DFT results

Task: estimate the vdW-DF3-opt1 result for ordered Na0.75Li0.25S [C222].
Answer: me* 0.65 mₑ

Q: What does HSE give for a (10-10) film of La3CoAl3Si2 (about 12 Å thick (on the ordered crystal's own axes), with Lu for the outermost La)?
A: The computed bandgap is 0.00 eV.

Q: What does MVS give for ZnCdMgTe3 [C2]?
A: The computed bandgap is 2.88 eV.

Task: estimate the HSE result for a (001) film of Au3In (about 10 Å thick, with Al for the outermost In) (remark: doubtful).
Answer: work function φ 4.96 eV